DFT results

## α-Ti (space group P63/mmc), Au on Ti's site
RPBE results
remark: the same calculation in PBEsol missed its lab check
lowest principal value of the elastic dipole (positive if it expands the crystal): -1.5 eV
middle principal value of the elastic dipole (positive if it expands the crystal): -1.5 eV
highest principal value of the elastic dipole (positive if it expands the crystal): 0.4 eV

## amorphous Si3N4 with 4.3 NH2 and 4.3 NH per nm², reaction Ru(tmm)(CO)3 → Ru(tmm)(CO)2* + CO (Ru(tmm)(CO)3 = tricarbonyl(trimethylenemethane)ruthenium) at a full inhibitor layer of benzenethiol (bound by PhSH + NH2* → C6H5S* + NH3; 3.4 per nm²), 1.16 nm² cell
optB88-vdW//r2SCAN+rVV10 results
remark: not checked against measurements; a higher saddle may lie on the way; from a constrained structure, not a true saddle; its edge-sharing tetrahedra may be unusually reactive; one patch of a glass that a learned potential made; the slab has a lower form
transition-state energy (relative to the separated reactants): 2.33 eV
activation barrier (from the adsorbed state): 2.97 eV
shift of the transition-state energy by the inhibitor (inhibited less uninhibited surface, each at its best site): 1.62 eV

## the aqueous cleavage of the Si-N bond of SiF3-N(SiH3)2 (a cluster model of silicon nitride) by HCl, 3 further explicit waters, etchant at 1 mol/L, its parts already together, associative path
ωB97M-V/SMD//B3LYP-D4 results
remark: this method missed its lab check
electronic energy of the reactant complex relative to the separated reactants: -25.0 kJ/mol
electronic energy of the first transition state relative to the separated reactants (Si-O forms): -14.1 kJ/mol
electronic energy of the first intermediate relative to the separated reactants (adduct): -24.7 kJ/mol
electronic energy of the second transition state relative to the separated reactants (H transfer): 1.8 kJ/mol
electronic energy of the second intermediate relative to the separated reactants (adduct): -23.7 kJ/mol
electronic energy of the third transition state relative to the separated reactants (H transfer): 1.3 kJ/mol

## dihafnium sulfide (space group P6_3/mmc, hexagonal)
r2SCAN results
lattice constant a: 3.380 Å
lattice constant c: 11.750 Å
expt.: a = 3.37, c = 11.79 Å (anti-2Ha-NbS2 type)

## an N dangling bond (backed by three Ga) near the interface of SiO2 on the polar faces of Al0.25Ga0.75N, 0.9 Å into the Al0.25Ga0.75N from interface 2, the N face, (000-1), of Al0.25Ga0.75N against SiO2, total charge 0, reaction: N• + H2 → N-H + H
RPBE results
remark: one path at one site in one model; not checked against measurements
reaction energy (final less initial state): -0.16 eV

## the reactant complex of the gas-phase silylation RhCl(PF3)2 + SiH2Cl2 → Rh(SiHCl2)(PF3)2 + HCl, singlet
PW6B95-D3(BJ)//ωB97X-D3(BJ) results
remark: not checked against measurements
enthalpy at 298 K relative to the separated reactants: -81.2 kJ/mol

## NO on Ir(211), periodic surface cell of 1.09 square nanometres
optB88-vdW//rev-vdW-DF2 results
mean adsorption energy per adsorbate (negative if bound) (0.9 per nm²): -2.85 eV
mean adsorption energy per adsorbate (negative if bound) (3.7 per nm²): -2.80 eV
mean adsorption energy per adsorbate (negative if bound) (5.5 per nm²): -2.60 eV
mean adsorption energy per adsorbate (negative if bound) (7.3 per nm²): -2.43 eV
mean adsorption energy per adsorbate (negative if bound) (9.1 per nm²): -2.36 eV
mean adsorption energy per adsorbate (negative if bound) (11.0 per nm²): -2.25 eV

## amorphous TiO2 with 4.1 OH per nm², reaction [C6H6N]* + MoO2Cl2 → Cl* + [C6H6N]MoO2Cl at a full inhibitor layer of aniline (bound by aniline + OH* → C6H6N* + H2O; 2.7 per nm²), 1.46 nm² cell
r2SCAN+rVV10 results
remark: an unconfirmed saddle; one patch of a glass that a learned potential made
reacting Mo-N distance at the transition state: 3.62 Å
reacting Cl-Ti distance at the transition state: 3.12 Å
reacting Mo-Cl distance at the transition state: 2.37 Å
reacting N-Ti distance at the transition state: 1.93 Å

## homogeneous gas reaction in which NbCl5 and AlH3 swap ligands to yield NbHCl4 and AlH2Cl
PW6B95-D3(BJ)//ωB97X-D3(BJ) results
remark: not checked against measurements
reaction enthalpy at 298 K: -58.2 kJ/mol

## B1 magnesium oxide, Na-vacancy pair (Na_Mg–Vac_Mg), charge-state-specific ground-state geometry
r2SCAN results
remark: the supercell may bias an open shell's anisotropy; not checked against measurements
slope of the formation energy with tensile biaxial strain in the (001) plane (charge -1, Fermi level at the valence band top, minimum over orientations): -97 meV/%
slope of the formation energy with tensile biaxial strain in the (001) plane (charge -1, Fermi level at the valence band top, maximum over orientations): -95 meV/%
slope of the formation energy with tensile strain under uniaxial stress along [110] (charge -1, Fermi level at the valence band top, minimum over orientations): -60 meV/%
slope of the formation energy with tensile strain under uniaxial stress along [110] (charge -1, Fermi level at the valence band top, maximum over orientations): -32 meV/%

## wz-AlN with a cation-site La concentration of 8.33%, σ = 0, single SQS configuration, Al44La4N48
r2SCAN results
remark: the same calculation in r2SCAN+rVV10 missed its lab check
optical permittivity perpendicular to c: 4.65
optical permittivity along c: 4.80

## OH adsorbed on (CH3)3CN-precovered Mo(110) with 1.7 (CH3)3CN per nm², periodic surface cell of 1.75 square nanometres
rev-vdW-DF2 results
net Bader charge on the adsorbate: -0.65 e
work function change on adsorption: -0.17 eV
highest harmonic wavenumber of the adsorbate: 3632 cm-1